First-principles data

* HfO2 (space group Pca21), neutral O vacancy (4-fold site), 24-atom cell, Hf-rich: r²SCAN formation energy 0.9 eV
* Cd5S3SeTe (space group Cm), neutral Cd vacancy (site 4 of 5), 30-atom cell, from the pure elements: SevenNet-l3i5 (machine-learned potential) formation energy 3.0 eV
* orthorhombic GeO8SiSn2 (space group Immm, no. 71), neutral V_Sn, 24 atoms per supercell, pure elements as reference: GGA-PBE (remark: doubtful) formation energy 10.1 eV
* hexagonal molybdenum diboride (MoB2) (space group P6_3/mmc, no. 194), neutral V_B (site 3 of 3), B-rich limit, 48-atom supercell: PET-OMat-S (machine-learned potential) formation energy 0.9 eV